According to r²SCAN, N on O's site next to a vacancy of O in cubic Y2O3 (space group Ia-3) (charge +1) has a mean QTAIM charge q(Y) of 2 atoms 3.8 Å from the centre of the defect of 2.16 e, a Bader partial charge q on one oxygen atom lying 4.0 Å from the defect center of -1.48 e, a Bader partial charge q on one oxygen atom lying 4.1 Å from the defect center of -1.48 e, a Bader partial charge q on one oxygen atom lying 4.3 Å from the defect center of -1.46 e, a Bader partial charge q on one oxygen atom lying 4.4 Å from the defect center of -1.46 e and a Bader partial charge q on one oxygen atom lying 5.1 Å from the defect center of -1.44 e.